La2Ag4MgIn (P4/mmm) by PBEsol (remark: doubtful: it includes the strain energy of another functional's geometry) → E_mix (ref. LaAg2In and LaAg2Mg, both Fm-3m) 4.733 meV/atom